First-principles data

Ba3Au2Ga2 (Immm) | r2SCAN | optical reflectivity R at 450 nm: 45 % | optical reflectivity R at 550 nm: 51 % | optical reflectivity R at 633 nm: 59 % | optical reflectivity R at 650 nm: 60 %
C5H6NO7V3 (P21) | r²SCAN+rVV10 | ΔHf: -1.20 eV/atom
potassium fluoroselenite (P2₁/m, #11) | r2SCAN | modulus of elasticity in shear: 11.1 GPa | modulus of elasticity in tension: 28.3 GPa | Poisson ratio: 0.27 | mass density: 3.06 g/cm3 | bulk modulus B: 19.8 GPa | universal elastic anisotropy (AU): 0.89
TaMo₃ (Immm, #71) | r2SCAN | ⟨ε2^inter⟩ (800–2500 nm): 34